Relaxed structures from a DFT study of La on Hf's site next to Si on Hf's site in HfSiO4 (I41/amd)

They can include metastable forms and reference structures, such as a clean host or a free molecule. Learned potentials proposed many of the starting structures, and made any amorphous part.

A periodic cell (Hf28LaO120Si31, charge -1), relaxed in HSE06:
180
Lattice="9.8859 3.2953 8.9375 3.2953 -9.8859 -8.9375 -3.2953 9.8859 -8.9375" pbc="T T T"
O -0.005 1.328 -15.786
Si 0.012 0.043 -14.873
O 1.212 -3.301 -14.474
O 1.212 -0.067 -13.79
Hf 3.279 -0.007 -13.392
Si -0.009 3.3 -13.414
O 3.296 -2.091 -12.986
O 3.28 2.081 -12.983
O -0.011 2.061 -12.356
O -0.013 4.489 -12.307
Si 3.296 -3.295 -11.906
Si 3.25 3.297 -11.919
O 2.075 0.003 -11.485
O 4.499 -0.016 -11.499
O -2.087 6.593 -11.477
O 2.082 -3.275 -10.835
O 4.517 -3.259 -10.848
O 2.05 3.28 -10.833
O 4.432 3.302 -10.799
Hf 6.483 3.307 -10.5
Si 3.304 -6.579 -10.406
Si 3.293 0.003 -10.422
Hf -0.012 3.243 -10.433
O 6.599 -1.178 -10.027
O -0.023 1.183 -10.01
O 6.606 1.233 -10.027
O -0.003 5.244 -9.962
O 3.295 -5.298 -9.407
O 3.31 1.223 -9.353
O 3.294 5.374 -9.364
O 3.32 -7.711 -9.283
O 3.292 -1.201 -9.341
Hf 3.293 -3.294 -8.924
Si 6.607 0.026 -8.947
Hf 3.303 3.298 -8.918
Si -0.001 6.474 -8.922
O 8.221 3.22 -8.594
O 1.189 -3.286 -8.509
O 5.383 -3.239 -8.518
O 1.236 3.242 -8.493
O 5.633 3.305 -8.536
O 1.205 -0.002 -7.872
O 5.396 0.025 -7.877
O 7.824 -0.015 -7.871
O 5.393 -6.501 -7.849
O -1.216 6.537 -7.842
O 1.209 6.538 -7.843
Hf 3.298 -6.62 -7.488
Hf 3.298 -0.004 -7.468
Si 6.908 3.284 -7.52
Hf 3.301 6.597 -7.456
Si 6.597 -3.265 -7.449
Si 0.008 3.259 -7.431
O 3.293 -4.5 -7.062
O 3.35 2.098 -7.053
O 9.871 2.128 -7.071
O 3.34 4.509 -7.071
O 3.287 -2.078 -7.017
O 6.609 -4.48 -6.373
O 6.59 -2.058 -6.368
O 6.77 2.082 -6.426
O -0.01 4.482 -6.365
O 6.807 4.5 -6.436
O 0.007 2.059 -6.334
O -0.077 8.641 -6.334
Hf 6.564 -6.577 -5.972
Si 3.287 -3.314 -5.963
Hf 6.597 0.013 -5.969
Si 3.335 3.311 -5.974
Hf 6.616 6.589 -5.982
Hf 0.009 -0.01 -5.923
Hf 0.01 6.57 -5.942
O 2.09 0.013 -5.625
O 4.527 0.015 -5.598
O 4.52 6.588 -5.561
O 4.517 -6.534 -5.519
O 8.692 -0.015 -5.538
O 2.093 6.594 -5.549
O 8.651 6.658 -5.523
O 2.065 -3.355 -4.892
O 4.508 -3.333 -4.895
O 8.667 -3.247 -4.898
O 4.568 3.343 -4.936
O 2.108 3.355 -4.918
O 2.047 9.845 -4.908
O 8.698 3.231 -4.848
Hf 6.59 -3.285 -4.474
Si 3.297 0.008 -4.544
Hf 6.628 3.296 -4.5
Si 3.312 6.611 -4.482
Si 9.896 -0.012 -4.448
Hf 0.022 3.279 -4.44
O 6.592 -1.2 -4.061
O 6.597 1.218 -4.074
O 6.594 5.38 -4.081
O 6.586 -5.373 -4.05
O 0.124 1.194 -3.977
O -0.004 5.376 -4.048
O 6.568 7.817 -4.04
O 3.251 -1.274 -3.568
O 3.27 1.295 -3.575
O 9.621 -5.339 -3.463
O 9.912 -1.232 -3.393
O 9.897 1.195 -3.376
O 3.309 5.406 -3.405
O 3.312 7.832 -3.415
Hf 3.299 -3.324 -2.989
Hf 9.886 -3.309 -2.981
Si 6.626 0.009 -2.976
Hf 3.303 3.336 -3
Hf 9.881 3.271 -2.969
Si 6.584 6.586 -2.99
Hf 3.274 9.915 -2.989
O 5.374 -3.308 -2.574
O 7.796 -3.265 -2.565
O 11.978 -3.317 -2.569
O 1.216 3.334 -2.579
O 5.381 3.315 -2.589
O 7.797 3.287 -2.566
O 5.374 9.948 -2.533
O 5.463 0.01 -1.869
O 7.856 0.002 -1.924
O 5.38 6.596 -1.906
O 7.792 6.565 -1.906
Si 6.582 -3.29 -1.495
O 0.597 -0.104 -1.494
La 3.095 0.016 -1.514
Hf 9.888 -0.011 -1.473
Si 6.577 3.289 -1.499
Hf 3.293 6.647 -1.501
Si 6.59 9.883 -1.471
O 9.904 -4.51 -1.092
O 3.286 -2.267 -1.104
O 9.877 -2.087 -1.079
O 9.866 2.068 -1.063
O 3.278 2.279 -1.127
O 3.305 4.647 -1.055
O 6.571 -2.089 -0.404
O 6.578 2.085 -0.412
O 6.584 4.502 -0.421
O 6.594 8.671 -0.403
O 6.598 11.062 -0.298
Si 9.889 -3.301 -0.011
Hf 6.526 0.002 0.001
Si 9.866 3.276 0.015
Si 3.291 3.422 -0.006
Hf 6.594 6.566 -0.006
Si 6.681 12.711 0.182
O 8.637 0.001 0.421
O 8.677 6.529 0.433
O 4.525 6.642 0.425
O 4.399 -0.004 0.539
O 1.775 -0.101 0.596
O 8.672 -3.322 1.062
O 11.088 -3.247 1.071
O 4.506 3.333 1.058
O 8.664 3.286 1.105
Si 3.14 -0.03 1.542
Si 9.852 0.001 1.494
Hf 6.573 3.284 1.492
Hf 6.597 9.81 1.546
O 6.592 -1.218 1.907
O 6.572 1.21 1.904
O 6.583 5.362 1.905
O 6.628 7.774 1.91
O 9.845 -1.209 2.572
O 3.172 1.209 2.586
O 9.869 1.211 2.583
Si 6.57 -0.002 2.979
Si 6.598 6.562 2.991
O 5.353 3.283 3.324
O 7.791 3.296 3.461
O 7.781 0.036 4.068
O 7.809 6.539 4.067
Hf 9.885 0.004 4.474
Si 6.511 3.296 4.464
O 9.972 2.082 4.923
O 6.322 2.049 5.478
Si 9.687 3.277 6.007
O 8.225 3.293 6.53

A periodic cell (Hf28LaO120Si31, charge -1), relaxed in HSE06:
180
Lattice="9.8859 3.2953 8.9375 3.2953 -9.8859 -8.9375 -3.2953 9.8859 -8.9375" pbc="T T T"
O -0.013 1.29 -15.762
Si 0.009 -0.002 -14.832
O 1.237 -3.359 -14.449
O 1.211 -0.004 -13.733
Hf 3.27 -0.007 -13.381
Si -0.012 3.305 -13.391
O 3.304 -2.107 -12.971
O 3.294 2.084 -12.979
O -0.014 2.082 -12.326
O -0.014 4.503 -12.303
Si 3.307 -3.325 -11.905
Si 3.263 3.299 -11.915
O 2.087 -0.012 -11.467
O 4.512 -0.02 -11.496
O -2.092 6.687 -11.489
O 2.104 -3.343 -10.819
O 4.516 -3.318 -10.827
O 2.064 3.282 -10.83
O 4.45 3.299 -10.801
Hf 6.503 3.304 -10.501
Si 3.303 -6.767 -10.397
Si 3.31 -0.024 -10.413
Hf -0.007 3.256 -10.428
O 6.607 -1.173 -10.026
O -0.016 1.189 -10.008
O 6.608 1.24 -10.031
O -0.001 5.259 -9.966
O 3.302 5.376 -9.361
O 3.302 -8.01 -9.288
O 3.3 -5.525 -9.349
O 3.308 -1.244 -9.344
O 3.324 1.2 -9.346
Hf 3.299 -3.361 -8.934
Si 6.615 0.035 -8.948
Hf 3.316 3.292 -8.917
Si 0.004 6.487 -8.923
O 8.236 3.3 -8.569
O 1.203 -3.324 -8.517
O 5.377 -3.261 -8.515
O 1.246 3.258 -8.507
O 5.65 3.304 -8.534
O 5.369 -6.554 -7.852
O 1.212 -0.01 -7.886
O 5.401 0.023 -7.883
O 7.824 0.017 -7.868
O 1.216 6.547 -7.845
O -1.204 6.571 -7.844
Hf 3.313 -0.023 -7.474
Si 6.921 3.304 -7.507
Hf 3.299 6.599 -7.455
Hf 3.291 -6.656 -7.409
Si 6.594 -3.264 -7.446
Si 0.015 3.283 -7.449
O 3.294 -4.53 -7.064
O 3.35 2.095 -7.055
O 3.345 4.507 -7.071
O 3.288 -2.11 -7.04
O 9.883 2.006 -6.831
O 6.602 -4.484 -6.377
O 6.583 -2.058 -6.367
O 0.01 2.074 -6.373
O 6.788 2.098 -6.416
O 0.004 4.496 -6.375
O 6.791 4.51 -6.411
O -0.14 8.662 -6.339
Hf 6.566 -6.58 -5.965
Si 3.289 -3.329 -5.969
Hf 0.009 -0.008 -5.983
Hf 6.619 0.022 -5.972
Si 3.338 3.308 -5.973
Hf 6.603 6.585 -5.968
Hf -0.003 6.581 -5.949
O 2.095 0.005 -5.638
O 4.535 0.008 -5.614
O 4.515 6.591 -5.554
O 4.506 -6.535 -5.511
O 8.683 -0.064 -5.51
O 2.088 6.599 -5.549
O 8.656 6.656 -5.516
O 2.065 -3.363 -4.902
O 4.509 -3.345 -4.902
O 8.673 -3.239 -4.899
O 4.566 3.345 -4.928
O 2.106 3.354 -4.916
O 2.044 9.858 -4.911
O 8.691 3.286 -4.794
Si 3.306 0.006 -4.561
Hf 6.591 -3.278 -4.474
Hf 0.017 3.276 -4.469
Hf 6.633 3.307 -4.481
Si 3.303 6.608 -4.477
Si 9.905 -0.028 -4.449
O 6.59 -1.199 -4.053
O 0.06 1.2 -4.094
O 6.605 1.226 -4.072
O 6.588 5.4 -4.059
O 6.592 -5.373 -4.049
O 0.019 5.345 -4.037
O 6.57 7.833 -4.04
O 3.273 -1.277 -3.587
O 3.289 1.293 -3.591
O 9.675 -5.347 -3.46
O 9.923 -1.236 -3.371
O 9.92 1.19 -3.381
O 3.304 5.402 -3.399
O 3.302 7.828 -3.408
Hf 3.291 -3.313 -2.99
Hf 9.885 -3.309 -2.982
Si 6.652 0.017 -2.98
Hf 3.306 3.327 -2.999
Hf 9.883 3.276 -2.958
Si 6.584 6.614 -2.978
Hf 3.289 9.916 -2.991
O 5.378 -3.304 -2.577
O 7.801 -3.271 -2.564
O 1.21 3.205 -2.56
O 5.377 3.33 -2.579
O 11.976 -3.431 -2.546
O 7.794 3.301 -2.539
O 5.38 10.018 -2.546
O 5.502 0.027 -1.858
O 7.879 0.008 -1.927
O 5.38 6.638 -1.895
O 7.79 6.613 -1.895
O 0.757 -0.004 -1.724
Si 6.584 -3.288 -1.494
La 3.179 0.008 -1.528
Hf 9.899 -0.021 -1.48
Si 6.57 3.324 -1.481
Hf 3.3 6.648 -1.493
Si 6.592 10.061 -1.455
O 9.892 -4.518 -1.089
O 3.306 -2.26 -1.109
O 9.892 -2.1 -1.071
O 9.878 2.06 -1.065
O 3.289 2.276 -1.121
O 3.287 4.643 -1.047
O 6.576 -2.083 -0.405
O 6.567 2.113 -0.398
O 6.572 4.546 -0.412
O 6.598 8.82 -0.407
O 6.593 11.306 -0.349
Si 0.093 -0.004 -0.109
Si 9.891 -3.314 -0.004
Hf 6.54 0.016 0.013
Si 9.873 3.274 0.001
Si 3.28 3.417 0
Hf 6.595 6.655 0
O 8.646 -0.008 0.413
O 8.682 6.563 0.42
O 4.518 6.659 0.423
O 1.723 0 0.558
O 4.378 -0.001 0.561
O 8.679 -3.318 1.072
O 11.103 -3.302 1.072
O 4.491 3.348 1.07
O 8.666 3.291 1.085
Si 3.088 -0.002 1.532
Si 9.862 -0.017 1.483
Hf 6.569 3.321 1.485
Hf 6.604 9.949 1.535
O 6.589 -1.209 1.902
O 6.573 1.223 1.902
O 6.589 5.403 1.9
O 6.622 7.822 1.887
O 9.855 -1.224 2.563
O 3.151 1.221 2.594
O 9.876 1.201 2.553
Si 6.565 0.007 2.975
Si 6.599 6.617 2.975
O 5.348 3.295 3.326
O 7.783 3.306 3.424
O 7.78 0.024 4.058
O 7.81 6.582 4.061
Si 6.519 3.302 4.445
Hf 9.883 0.009 4.469
O 9.932 2.089 4.839
O 6.38 2.063 5.476
Si 9.689 3.293 5.894
O 8.313 3.3 6.632

A periodic cell (Hf28LaO120Si31, charge -2, net moment 1 μB), relaxed in HSE06:
180
Lattice="9.8859 3.2953 8.9375 3.2953 -9.8859 -8.9375 -3.2953 9.8859 -8.9375" pbc="T T T"
O 0.016 1.346 -15.744
Si -0.003 0.008 -14.91
O 1.226 -3.319 -14.475
O 1.201 -0.06 -13.797
Hf 3.271 -0.007 -13.392
Si -0.007 3.293 -13.421
O 3.299 -2.089 -12.985
O 3.291 2.081 -12.99
O -0.017 2.059 -12.36
O -0.011 4.484 -12.313
Si 3.315 -3.295 -11.912
Si 3.284 3.295 -11.917
O 2.07 0.001 -11.493
O 4.493 -0.019 -11.507
O -2.078 6.557 -11.517
O 4.532 -3.259 -10.851
O 2.053 3.278 -10.86
O 2.105 -3.273 -10.841
O 4.462 3.298 -10.811
Si 3.306 -6.574 -10.414
Si 3.287 -0.002 -10.426
Hf -0.011 3.239 -10.44
Hf 6.559 3.309 -10.373
O 6.617 -1.187 -10.012
O -0.028 1.182 -10.022
O 6.537 1.211 -10.033
O 0.001 5.238 -9.965
O 3.286 -5.293 -9.42
O 3.284 1.211 -9.354
O 3.267 5.385 -9.362
O 3.36 -7.711 -9.305
O 3.295 -1.209 -9.349
Si -2.899 9.464 -8.967
Hf 3.313 -3.3 -8.924
Si 6.601 0.025 -8.94
Hf 3.261 3.299 -8.94
Si 0.002 6.47 -8.927
O 7.668 3.261 -8.595
O 1.223 -3.287 -8.509
O 5.39 -3.245 -8.516
O 1.19 3.235 -8.514
O 5.258 3.319 -8.447
O 1.201 -0.011 -7.88
O 5.388 0.006 -7.874
O 7.821 0.031 -7.869
O 5.399 -6.501 -7.84
O -1.203 6.529 -7.84
O 1.213 6.554 -7.849
Hf 3.298 -6.66 -7.494
Hf 3.292 0 -7.471
Si 6.554 3.299 -7.466
Si 6.601 -3.266 -7.444
Si -0.017 3.26 -7.437
Hf 3.299 6.59 -7.448
O 3.304 -4.515 -7.068
O 3.301 -2.086 -7.023
O 3.26 2.081 -7.023
O 9.926 2.07 -7.033
O 3.244 4.522 -7.041
O 6.62 -4.483 -6.373
O 6.591 -2.059 -6.368
O 6.559 2.091 -6.365
O -0.012 4.482 -6.371
O 6.598 4.508 -6.367
O -0.01 2.059 -6.348
O -0.009 8.639 -6.322
Hf 6.57 -6.578 -5.964
Si 3.3 -3.326 -5.974
Hf 6.594 0.021 -5.965
Si 3.281 3.309 -5.968
Hf 6.606 6.585 -5.963
Hf 0.011 6.564 -5.945
O 2.079 -0.012 -5.622
O 4.523 0.005 -5.602
O 4.528 -6.526 -5.51
O 8.691 -0.01 -5.533
O 2.088 6.609 -5.539
O 4.514 6.59 -5.549
O 8.643 6.652 -5.516
O 2.077 -3.356 -4.908
O 4.519 -3.348 -4.903
O 8.669 -3.257 -4.891
O 8.667 3.226 -4.879
O 2.067 3.35 -4.897
O 4.506 3.35 -4.909
O 2.063 9.867 -4.904
Si 3.292 -0.001 -4.553
Hf 6.597 -3.29 -4.473
Si 9.907 -0.017 -4.457
Hf 6.591 3.298 -4.487
Si 3.307 6.617 -4.473
Hf 0.003 3.275 -4.446
O 6.607 -5.373 -4.05
O 6.624 -1.205 -4.066
O 6.629 1.212 -4.063
O 0.005 5.376 -4.05
O 6.595 5.381 -4.052
O 0.082 1.193 -4.02
O 6.559 7.814 -4.041
O 3.286 -1.288 -3.583
O 3.276 1.29 -3.589
O 9.73 -5.338 -3.442
O 9.932 -1.234 -3.397
O 9.922 1.195 -3.389
O 3.303 5.41 -3.397
O 3.313 7.836 -3.406
Hf 3.303 -3.332 -3.002
Hf 9.887 -3.315 -2.974
Si 6.709 0.001 -2.987
Hf 3.284 3.337 -3.003
Hf 9.874 3.269 -2.999
Si 6.586 6.594 -2.981
Hf 3.279 9.928 -2.98
O 5.38 -3.298 -2.578
O 7.796 -3.261 -2.564
O 11.974 -3.321 -2.568
O 1.209 3.341 -2.588
O 5.376 3.301 -2.578
O 7.797 3.288 -2.564
O 5.383 9.955 -2.528
O 5.572 0.002 -1.863
O 7.933 -0.006 -1.938
O 5.38 6.605 -1.9
O 7.794 6.584 -1.902
O 0.906 -0.156 -1.721
Si 6.584 -3.285 -1.492
La 3.298 0.014 -1.534
Hf 9.938 -0.011 -1.48
Si 6.581 3.293 -1.493
Hf 3.301 6.649 -1.497
Si 6.618 9.878 -1.491
O 9.841 -4.484 -1.088
O 3.285 -2.28 -1.118
O 9.904 -2.076 -1.065
O 9.877 2.065 -1.074
O 3.265 2.281 -1.122
O 3.31 4.648 -1.047
O 6.592 -2.082 -0.402
O 6.598 2.088 -0.406
O 6.578 4.51 -0.42
O 6.586 8.683 -0.407
O 6.726 11.079 -0.362
Si 9.883 -3.293 0.002
Hf 6.613 0.003 0.017
Si 9.868 3.275 0
Si 3.293 3.421 0
Hf 6.588 6.585 0.002
O 8.683 -0.003 0.418
O 8.65 6.536 0.434
O 4.525 6.641 0.429
O 1.991 -0.173 0.54
O 4.551 0.003 0.573
O 8.665 -3.3 1.071
O 11.083 -3.28 1.083
O 4.513 3.325 1.063
O 8.664 3.289 1.088
Si 3.278 -0.042 1.548
Si 9.89 -0.005 1.493
Hf 6.58 3.294 1.502
Hf 6.603 9.877 1.536
O 6.632 -1.217 1.921
O 6.629 1.219 1.92
O 6.577 5.375 1.907
O 6.608 7.797 1.91
O 9.865 -1.212 2.569
O 3.218 1.204 2.576
O 9.883 1.208 2.567
Si 6.593 0.001 2.989
Hf 9.885 3.285 2.994
Si 6.592 6.584 2.985
O 5.363 3.289 3.35
O 7.792 3.308 3.437
O 7.799 0.018 4.077
O 7.806 6.563 4.056
Hf 9.89 0.002 4.463
Si 6.539 3.301 4.478
O 9.924 2.074 4.871
O 6.428 2.054 5.492
Si 9.741 3.267 5.976
O 8.362 3.278 6.711

A periodic cell (Hf28LaO120Si31, charge -3), relaxed in HSE06:
180
Lattice="9.8859 3.2953 8.9375 3.2953 -9.8859 -8.9375 -3.2953 9.8859 -8.9375" pbc="T T T"
O 0.007 1.345 -15.705
O 1.243 -3.38 -14.456
O 1.208 -0.018 -13.767
Hf 3.275 -0.002 -13.395
Si -0.007 3.293 -13.415
O 3.3 -2.082 -12.988
O 3.298 2.086 -12.984
O -0.015 2.067 -12.347
O -0.012 4.487 -12.313
Si 3.318 -3.285 -11.914
Si 3.29 3.3 -11.914
O 2.076 0.001 -11.484
O 4.502 -0.014 -11.505
O -2.077 6.539 -11.541
O 4.537 -3.237 -10.855
O 2.053 3.284 -10.865
O 2.106 -3.249 -10.848
O 4.468 3.303 -10.81
Si 3.308 -6.532 -10.428
Si 3.296 0.004 -10.425
Hf -0.018 3.24 -10.443
Hf 6.572 3.31 -10.375
O 6.622 -1.186 -10.012
O -0.022 1.181 -10.021
O 6.543 1.212 -10.037
O -0.003 5.231 -9.959
O 3.283 -5.245 -9.454
O 3.284 1.216 -9.353
O 3.266 5.386 -9.362
O 3.378 -7.651 -9.306
O 3.304 -1.2 -9.345
Hf 3.314 -3.285 -8.926
Si 6.605 0.028 -8.941
Hf 3.24 3.301 -8.943
Si 0.007 6.468 -8.927
O 7.577 3.291 -8.594
O 1.228 -3.289 -8.513
O 5.387 -3.242 -8.515
O 1.18 3.239 -8.521
O 5.192 3.311 -8.412
O 1.205 -0.016 -7.885
O 5.388 0.013 -7.879
O 7.817 0.028 -7.864
O 1.222 6.558 -7.853
O 5.398 -6.504 -7.833
O -1.184 6.515 -7.829
Hf 3.3 -6.68 -7.479
Hf 3.297 0.003 -7.465
Si 6.597 -3.269 -7.444
Si -0.024 3.265 -7.443
Si 6.494 3.301 -7.45
Hf 3.298 6.59 -7.446
O 3.305 -4.521 -7.072
O 3.305 -2.086 -7.022
O 3.232 2.077 -7.017
O 3.219 4.525 -7.034
O 9.896 1.94 -6.795
O 6.621 -4.486 -6.374
O 6.579 -2.063 -6.368
O -0.014 2.06 -6.367
O 6.548 2.092 -6.353
O -0.004 4.481 -6.372
O 6.568 4.509 -6.353
O 0.006 8.648 -6.313
Hf 6.573 -6.585 -5.96
Si 3.302 -3.332 -5.979
Hf 6.607 0.017 -5.963
Si 3.27 3.308 -5.967
Hf 6.603 6.581 -5.958
Si 9.88 3.287 -5.944
Hf 0.004 6.572 -5.945
O 2.078 -0.018 -5.617
O 4.523 0.009 -5.605
O 4.531 -6.523 -5.501
O 8.67 -0.085 -5.507
O 2.088 6.613 -5.538
O 4.512 6.583 -5.548
O 8.639 6.656 -5.506
O 2.077 -3.356 -4.918
O 4.521 -3.359 -4.908
O 8.667 -3.249 -4.892
O 2.06 3.343 -4.894
O 4.498 3.349 -4.911
O 2.077 9.867 -4.9
O 8.66 3.274 -4.84
Hf 6.595 -3.29 -4.474
Si 3.295 -0.005 -4.548
Si 9.906 -0.032 -4.464
Hf -0.003 3.281 -4.46
Hf 6.593 3.297 -4.477
Si 3.305 6.613 -4.472
O 6.614 -5.371 -4.05
O 6.603 -1.212 -4.059
O 0.045 1.2 -4.071
O 6.635 1.21 -4.061
O 6.59 5.376 -4.05
O 0.019 5.379 -4.044
O 6.551 7.804 -4.044
O 3.306 -1.297 -3.589
O 3.285 1.288 -3.588
O 9.738 -5.334 -3.453
O 9.94 -1.234 -3.378
O 9.92 1.195 -3.407
O 3.296 5.405 -3.398
O 3.319 7.833 -3.406
Hf 3.3 -3.329 -3.006
Hf 9.887 -3.311 -2.978
Si 6.711 -0.003 -2.987
Hf 3.281 3.326 -3.005
Hf 9.877 3.271 -2.997
Si 6.581 6.587 -2.98
Hf 3.294 9.926 -2.982
O 5.384 -3.309 -2.582
O 7.799 -3.259 -2.564
O 11.973 -3.313 -2.575
O 1.207 3.346 -2.601
O 5.374 3.3 -2.576
O 7.796 3.284 -2.548
O 5.393 9.945 -2.54
O 0.984 -0.134 -1.866
O 5.581 0.008 -1.858
O 7.941 -0.011 -1.947
O 5.372 6.583 -1.907
O 7.793 6.566 -1.909
Si 6.585 -3.285 -1.493
La 3.301 0.001 -1.511
Hf 9.943 -0.014 -1.488
Si 6.577 3.291 -1.487
Hf 3.301 6.649 -1.497
Si 6.63 9.864 -1.488
O 9.834 -4.481 -1.096
O 3.308 -2.295 -1.128
O 9.913 -2.077 -1.058
O 9.88 2.061 -1.077
O 3.269 2.284 -1.125
O 3.296 4.649 -1.041
O 6.58 8.625 -0.451
O 6.598 -2.084 -0.404
O 6.597 2.086 -0.401
O 6.571 4.505 -0.414
O 6.768 11.024 -0.367
Si 0.289 -0.226 -0.121
Si 9.887 -3.298 0.003
Hf 6.619 0.002 0.018
Si 9.872 3.271 -0.005
Si 3.288 3.419 0.001
Hf 6.582 6.59 0.005
O 8.69 -0.011 0.411
O 8.645 6.534 0.43
O 4.517 6.635 0.428
O 2.055 -0.146 0.528
O 4.607 0.005 0.601
O 8.667 -3.308 1.071
O 11.087 -3.292 1.085
O 4.51 3.324 1.063
O 8.664 3.287 1.078
Si 3.298 -0.034 1.542
Si 9.895 -0.012 1.488
Hf 6.578 3.295 1.501
Hf 6.616 9.919 1.513
O 6.653 -1.222 1.926
O 6.651 1.222 1.927
O 6.571 5.374 1.913
O 6.603 7.798 1.893
O 9.869 -1.22 2.564
O 3.251 1.208 2.59
O 9.887 1.203 2.552
Si 6.602 -0.001 2.988
Hf 9.882 3.283 2.976
Si 6.587 6.599 2.977
O 5.362 3.287 3.351
O 7.786 3.312 3.418
O 7.801 6.576 4.049
O 7.808 0.01 4.075
Hf 9.893 -0.002 4.463
Si 6.543 3.303 4.471
O 9.886 2.073 4.828
O 6.446 2.055 5.485
Si 9.747 3.273 5.93
O 8.384 3.292 6.711

A periodic cell (Hf28LaO120Si31, charge -1), relaxed in DD-r2SCAN (26.9% exact exchange):
180
Lattice="9.8282 3.2761 8.9057 3.2761 -9.8282 -8.9057 -3.2761 9.8282 -8.9057" pbc="T T T"
O -0.004 1.324 -15.715
Si 0.016 0.039 -14.818
O 1.213 -3.278 -14.418
O 1.213 -0.072 -13.745
Si -0.002 3.281 -13.365
Hf 3.266 -0.007 -13.344
O 3.283 -2.078 -12.934
O 3.268 2.068 -12.932
O -0.003 2.046 -12.317
O -0.005 4.463 -12.264
Si 3.283 -3.277 -11.862
Si 3.239 3.278 -11.876
O 4.482 -0.016 -11.453
O 2.068 0.003 -11.44
O -2.066 6.557 -11.43
O 2.075 -3.258 -10.799
O 4.499 -3.241 -10.812
O 2.044 3.261 -10.798
O 4.415 3.282 -10.763
Hf 6.452 3.289 -10.46
Si 3.292 -6.549 -10.366
Si 3.281 0.002 -10.384
Hf -0.004 3.223 -10.394
O 6.569 -1.17 -9.987
O -0.016 1.177 -9.971
O 6.576 1.231 -9.986
O 0.004 5.212 -9.92
O 3.282 -5.273 -9.376
O 3.279 -1.197 -9.311
O 3.299 1.216 -9.323
O 3.282 5.341 -9.333
O 3.309 -7.677 -9.249
Hf 3.28 -3.277 -8.892
Si 6.576 0.027 -8.914
Hf 3.299 3.279 -8.884
Si 0.007 6.437 -8.889
O 8.176 3.205 -8.565
O 1.189 -3.269 -8.474
O 5.356 -3.219 -8.484
O 1.24 3.223 -8.458
O 5.596 3.287 -8.5
O 5.37 0.026 -7.853
O 5.367 -6.463 -7.824
O 1.207 -0.002 -7.848
O 7.787 -0.015 -7.846
O -1.205 6.503 -7.818
O 1.211 6.5 -7.817
Hf 3.286 -6.582 -7.458
Si 6.869 3.266 -7.495
Si 6.565 -3.245 -7.422
Hf 3.286 -0.004 -7.442
Si 0.017 3.24 -7.404
Hf 3.289 6.559 -7.429
O 3.281 -4.476 -7.034
O 3.274 -2.065 -6.988
O 3.338 2.084 -7.022
O 9.811 2.117 -7.046
O 3.328 4.485 -7.04
O 6.578 -4.455 -6.354
O 6.736 2.07 -6.409
O 6.773 4.477 -6.418
O 6.558 -2.044 -6.348
O 0.015 2.046 -6.314
O -0.004 4.458 -6.347
O -0.072 8.59 -6.316
Hf 6.533 -6.538 -5.95
Si 3.322 3.292 -5.952
Hf 6.584 6.551 -5.959
Si 3.274 -3.296 -5.942
Hf 0.017 -0.01 -5.902
Hf 6.566 0.014 -5.947
Hf 0.017 6.532 -5.92
O 2.085 0.014 -5.602
O 4.51 0.014 -5.576
O 4.499 -6.492 -5.494
O 8.646 -0.014 -5.513
O 2.086 6.556 -5.524
O 4.502 6.551 -5.536
O 8.605 6.624 -5.498
O 2.059 -3.338 -4.879
O 4.49 -3.315 -4.881
O 8.623 -3.226 -4.884
O 2.1 3.339 -4.903
O 4.55 3.327 -4.921
O 2.04 9.788 -4.894
O 8.651 3.206 -4.832
Hf 6.559 -3.265 -4.457
Si 3.286 0.008 -4.53
Hf 6.595 3.278 -4.482
Si 3.299 6.574 -4.465
Si 9.845 -0.012 -4.431
Hf 0.03 3.259 -4.424
O 6.563 1.213 -4.056
O 6.564 5.348 -4.062
O 6.557 -5.34 -4.031
O 6.559 -1.194 -4.042
O 0.136 1.188 -3.959
O 0.003 5.341 -4.029
O 6.536 7.774 -4.02
O 3.239 -1.27 -3.562
O 3.261 1.292 -3.571
O 9.568 -5.306 -3.452
O 9.862 -1.227 -3.384
O 9.846 1.189 -3.365
O 3.297 5.375 -3.395
O 3.3 7.789 -3.406
Hf 3.287 -3.306 -2.978
Hf 9.836 -3.29 -2.97
Si 6.591 0.01 -2.966
Hf 3.292 3.319 -2.989
Hf 9.83 3.251 -2.957
Si 6.553 6.548 -2.978
Hf 3.262 9.859 -2.978
O 5.349 -3.29 -2.562
O 11.915 -3.304 -2.554
O 7.76 -3.246 -2.55
O 1.218 3.31 -2.562
O 5.357 3.299 -2.576
O 7.761 3.268 -2.551
O 5.349 9.891 -2.52
O 5.434 0.01 -1.866
O 7.816 0.001 -1.922
O 7.756 6.527 -1.903
O 5.354 6.558 -1.902
Si 6.551 -3.271 -1.489
O 0.592 -0.107 -1.489
La 3.073 0.018 -1.511
Hf 9.836 -0.011 -1.467
Si 6.546 3.271 -1.492
Hf 3.281 6.611 -1.495
Si 6.559 9.826 -1.464
O 9.854 -4.485 -1.081
O 3.278 -2.253 -1.097
O 9.827 -2.074 -1.071
O 9.814 2.054 -1.054
O 3.274 2.269 -1.119
O 3.293 4.623 -1.046
O 6.538 -2.075 -0.405
O 6.546 2.072 -0.413
O 6.553 4.478 -0.422
O 6.563 8.619 -0.404
O 6.563 11 -0.3
Si 9.839 -3.281 -0.009
Hf 6.49 0.002 0.001
Si 9.815 3.257 0.016
Si 3.281 3.404 -0.004
Hf 6.563 6.529 -0.004
Si 6.643 12.637 0.177
O 8.59 0.001 0.423
O 8.634 6.49 0.436
O 4.507 6.606 0.429
O 4.38 -0.002 0.542
O 1.761 -0.097 0.601
O 8.627 -3.302 1.054
O 11.032 -3.226 1.065
O 4.489 3.316 1.052
O 8.619 3.268 1.098
Si 3.124 -0.028 1.536
Si 9.799 0.001 1.489
Hf 6.542 3.266 1.488
Hf 6.565 9.757 1.542
O 6.56 -1.212 1.905
O 6.54 1.205 1.902
O 6.552 5.33 1.903
O 6.599 7.731 1.908
O 9.792 -1.203 2.56
O 3.157 1.204 2.573
O 9.817 1.206 2.569
Si 6.538 -0.001 2.969
Si 6.567 6.525 2.981
O 5.328 3.265 3.316
O 7.756 3.278 3.456
O 7.773 6.5 4.05
O 7.744 0.038 4.05
Si 6.479 3.278 4.449
Hf 9.834 0.004 4.459
O 9.925 2.068 4.909
O 6.29 2.037 5.456
Si 9.639 3.258 5.984
O 8.183 3.275 6.498
